Calculated properties

Cu2O(100) with 5.6 bridging OH per nm² (a model of copper's native oxide), carrying the product of O-H* + Ru(EtCp)(NC4H4) → O-Ru(EtCp)* + pyrrole, reaction Ru(EtCp)* + H2 → RuH* + EtCpH, 1.43 nm² surface unit cell, gas-phase pressure of 10 Pa / transition-state theory on r2SCAN+rVV10 (remark: not checked against measurements; a spin crossing wasn't calculated; the precursor's own reaction is doubtful; with estimated vibrations) / log10 of the first-order pre-exponential factor for reaction of the adsorbed species in s⁻¹ at 250 °C: 11.0 / log10 of the surface reaction rate constant relative to the adsorbed state, k in s⁻¹, T = 250 °C: 2.1
bare tungsten(110), reaction AlEt3 → C6H14Al* + H* (by C-H scission; AlEt3 = triethylaluminium) at a full inhibitor layer of aniline (bound by aniline → C6H6N* + ½ H2; 2.7 per nm²), 1.48 nm² surface unit cell, gas-phase pressure of 10 Pa / transition-state theory on optB88-vdW//r2SCAN+rVV10 (remark: not checked against measurements; an unconfirmed saddle; the inhibitors move aside, over an unknown barrier; with estimated vibrations) / log10 of the surface reaction rate constant relative to the adsorbed state, k in s⁻¹, T = 250 °C: -3.6
bare Cu(111), reaction C4H7O2* + H2O → nPrCOOH + OH* at a full inhibitor layer of butanoic acid (bound by nPrCOOH → C4H7O2* + ½ H2; 6.1 per nm²), 1.48 nm² cell, gas at 10 Pa / transition-state theory on r2SCAN+rVV10 (remark: this method missed its lab check on layers' densities and losses; a higher saddle may lie on the way; a lower path may exist; may be too slow, as its settled product isn't used) / log10 of the reverse rate constant in s⁻¹ at 250 °C: 8.8 / log10 of the fraction of impinging molecules that react at 250 °C: -7.8
amorphous SiO2 with 4.1×10¹⁴ OH/cm², reaction O-H* + Co(iPr-amd)2 → O-Co(iPr-amd)* + HiPr-amd (Co(iPr-amd)2 = bis(N,N'-diisopropylacetamidinato)cobalt), 1.45 nm² periodic slab model / rev-vdW-DF2//r2SCAN+rVV10 (remark: not checked against measurements; its electronic state is in doubt; one patch of a glass that a learned potential made; the slab has a lower form) / reaction energy between isolated reactants and isolated products: -0.37 eV
clean c-TaN(100), distorted, reaction Ru(EtCp)(NC4H4) → Ru(NC4H4)* + EtCp* (Ru(EtCp)(NC4H4) = (ethylcyclopentadienyl)(pyrrolyl)ruthenium), 1.54 nm² surface unit cell, gas-phase pressure of 10 Pa / transition-state theory on r2SCAN+rVV10 (remark: this method missed its lab check on sticking probabilities; a higher saddle may lie on the way; a structure isn't fully relaxed; crowded by its periodic images; its electronic state is in doubt; the adsorbed molecule has a nearly broken bond; the ideal slab's distortion is peculiar to this cell; with estimated vibrations) / log10 of the first-order pre-exponential factor for reaction of the adsorbed species in s⁻¹ at 250 °C: 12.9 / log10 of the surface reaction rate constant relative to the adsorbed state, k in s⁻¹, T = 250 °C: -0.5
bare ruthenium(0001), reaction RuO4 → RuO3* + O* at a full inhibitor layer of butanoic acid (bound by nPrCOOH → C4H7O2* + ½ H2; 6.3 per nm²), 1.57 nm² periodic slab model / rev-vdW-DF2//r2SCAN+rVV10 (remark: not checked against measurements; from a constrained structure, not a true saddle; the inhibitors move aside, over an unknown barrier; the top may be a constrained point on the way into the layer) / ETS − E(separated reactants): 1.91 eV / change in transition-state energy on inhibition, inhibited minus uninhibited, most favourable site on each surface: 6.45 eV
β-Si3N4(0001) covered with Cl (6.0 nm⁻²) and NH (6.0 nm⁻²), (cyclopentadienyl)tris(dimethylamido)hafnium adsorbed, 1.50 nm² surface unit cell, gas-phase pressure of 10 Pa / transition-state theory on ωB97M-V//r2SCAN+rVV10 (remark: not checked against measurements) / log10(θ) at adsorption-desorption equilibrium for the intact molecule, 250 °C, reactions ignored: -8.7
amorphous HfO2 with 6.7 OH per nm², reaction HfCl4 → HfCl3* + Cl* at a full inhibitor layer of FC6H4NH2 (bound by FC6H4NH2 + OH* → C6H5NF* + H2O; 3.3 per nm²), less one molecule per cell,, 1.19 nm² cell / rev-vdW-DF2//r2SCAN+rVV10 (remark: not checked against measurements; one patch of a glass that a learned potential made) / ETS − E(separated reactants): -1.16 eV / activation energy from the adsorbed state: 1.18 eV / change in transition-state energy on inhibition, inhibited minus uninhibited, most favourable site on each surface: 0.61 eV / energy of the adsorbed products relative to the separated reactants: -1.41 eV
clean TiN (100) facet, MoO2Cl2 adsorbed on a full inhibitor layer of benzaldehyde (bound by benzaldehyde → benzaldehyde*; 2.2 per nm²), 1.78 nm² periodic slab model / rev-vdW-DF2//r2SCAN+rVV10 (remark: not checked against measurements; its electronic state is in doubt) / non-dissociative adsorption energy (negative if bound): -1.39 eV
bare C54-TiSi2(001), reaction [C2H5O]* + MoCl5 → Cl* + [C2H5O]MoCl4* at a full inhibitor layer of ethanol (bound by EtOH → C2H5O* + H*; 5.1 per nm²), less one molecule per cell,, 1.57 nm² cell / r2SCAN+rVV10 (remark: not checked against measurements; from a constrained structure, not a true saddle; the slab has a lower form) / ETS − E(separated reactants): -1.54 eV / activation energy from the adsorbed state: 1.11 eV
2×1-reconstructed Ge(100) with both atoms of each dimer terminated by one H apiece, AsH3 adsorbed, 1.28 nm² surface unit cell, gas-phase pressure of 10 Pa / transition-state theory on optB88-vdW//r2SCAN+rVV10 (remark: not checked against measurements) / log10(θ) at adsorption-desorption equilibrium for the intact molecule, 250 °C, reactions ignored: -8.6
bare molybdenum(110), reaction Mo(CO)6 → Mo(CO)5* + CO* at a full inhibitor layer of acetic acid (bound by AcOH → C2H3O* + O* + ½ H2; 3.9 per nm²), 1.54 nm² periodic slab model / rev-vdW-DF2//r2SCAN+rVV10 (remark: not checked against measurements; other bonds change too) / energy of the adsorbed products relative to the separated reactants: -0.85 eV
amorphous Al2O3 with 7.2×10¹⁴ OH/cm², reaction O-H* + Ru(dmpd)2 → O-Ru(dmpd)* + Hdmpd (Ru(dmpd)2 = bis(2,4-dimethylpentadienyl)ruthenium), 2.22 nm² surface unit cell, gas-phase pressure of 10 Pa / transition-state theory on HSE06-D3(BJ)//r2SCAN+rVV10 (remark: r2SCAN+rVV10 missed its lab check on sticking probabilities; a lower path may exist; one patch of a glass that a learned potential made; the saddle may be that of another motion; the slab has a lower form) / lg(r_net / s⁻¹) per site, competing pathways excluded, T = 150 °C: -5.4 / lg(r_net / s⁻¹) per site, competing pathways excluded, T = 250 °C: -4.4 / lg(r_net / s⁻¹) per site, competing pathways excluded, T = 350 °C: -4.0 / lg(r_net / s⁻¹) per site, competing pathways excluded, T = 450 °C: -3.7
bare Si-Co-Si-terminated CoSi2(111) surface, reaction Mo(CO)6 → Mo(CO)5* + CO*, 1.10 nm² periodic slab model / r2SCAN+rVV10 (remark: other bonds change too) / dTS(Mo–C) of the bond cleaved in the reaction: 2.86 angstrom / lower bound on the saddle-point imaginary frequency: 73 cm^-1 / ΔE_ZPE of the transition state with respect to the isolated reactants: 0.00 eV
Si0.5Ge0.5(100)-(2×1), with one H on each dimer atom, reaction MoCl5 → MoCl5* (in which the surface's Si-Ge bond parts), 1.22 nm² cell, gas at 10 Pa / transition-state theory on HSE06-D3(BJ)//r2SCAN+rVV10 (remark: r2SCAN+rVV10 missed its lab check on sticking probabilities; a structure isn't fully relaxed; one random arrangement of the alloy; other bonds change too; with estimated vibrations) / log10 of the surface reaction rate constant relative to the adsorbed state, k in s⁻¹, T = 250 °C: 5.0
Si(100)-(2×1), with one H on each dimer atom, carrying the product of Si-H* + Ru(cymene)(chd) → Si-Ru(cymene)(chd·H)*, H2 adsorbed, 1.18 nm² periodic slab model / transition-state theory on rev-vdW-DF2//r2SCAN+rVV10 (remark: not checked against measurements; the precursor's own reaction is doubtful) / log10 of the molecular desorption rate constant in s⁻¹ at 150 °C: 12.0 / log10 of the molecular desorption rate constant in s⁻¹ at 250 °C: 12.0 / log10 of the molecular desorption rate constant in s⁻¹ at 350 °C: 12.0 / log10 of the molecular desorption rate constant in s⁻¹ at 450 °C: 12.0